We ran r²SCAN on amorphous Mg0.6Hf0.4O1.4 on InP (remark: a learned potential made the glass; this method failed its lab check) and found that its insulator density is 6.130 g/cc and its relative permittivity of the insulating film at optical frequencies is 3.437. When amorphous La2Ti2O7 on InGaAs2 is calculated with r²SCAN (remark: a learned potential made the glass; this method failed its lab check), the insulator density is 5.027 g/cc and the relative permittivity of the insulating film at optical frequencies is 4.379. We ran r²SCAN on a-Zr0.9Si0.1O2 on GaP (remark: a learned potential made the glass; this method failed its lab check) and found that its insulator density is 4.915 g/cc and its relative permittivity of the insulating film at optical frequencies is 4.237. When a-Ge0.7Hf0.3O2 on GaN is calculated with r²SCAN (remark: a learned potential made the glass), the insulator density is 4.698 g/cc and the relative permittivity of the insulating film at optical frequencies is 2.821. We ran r²SCAN on a-Si0.7Ga0.3O1.13N0.48 on 4H-SiC (remark: a learned potential made the glass) and found that its insulator density is 2.935 g/cc and its relative permittivity of the insulating film at optical frequencies is 2.753. When a-Sc0.6Tm0.4O1.09N0.27 on GaN is calculated with r²SCAN (remark: a learned potential made the glass), the insulator density is 6.114 g/cc and the relative permittivity of the insulating film at optical frequencies is 4.643. We ran r²SCAN on amorphous Si0.9Be0.1O1.16N0.5 on GaN (remark: a learned potential made the glass) and found that its insulator density is 2.418 g/cc and its relative permittivity of the insulating film at optical frequencies is 2.617. When amorphous Sm0.6Y0.4O1.5 on GaN is calculated with r²SCAN (remark: a learned potential made the glass), the insulator density is 6.279 g/cc and the relative permittivity of the insulating film at optical frequencies is 3.948. When amorphous Sc0.7B0.3O0.91N0.39 on GaN is calculated with r²SCAN (remark: a learned potential made the glass), the insulator density is 3.156 g/cc and the relative permittivity of the insulating film at optical frequencies is 4.206. When a-Ta0.7Zr0.3O2.35 on Si is calculated with r²SCAN (remark: a learned potential made the glass; this method failed its lab check), the insulator density is 6.533 g/cc and the relative permittivity of the insulating film at optical frequencies is 4.086. When a-P0.9B0.1O2.4 on Ge is calculated with r²SCAN (remark: a learned potential made the glass; this method failed its lab check), the insulator density is 1.824 g/cc and the relative permittivity of the insulating film at optical frequencies is 1.927. When a-Sm0.7Nb0.3O1.8 on 4H-SiC is calculated with r²SCAN (remark: a learned potential made the glass), the insulator density is 6.501 g/cc and the relative permittivity of the insulating film at optical frequencies is 4.166.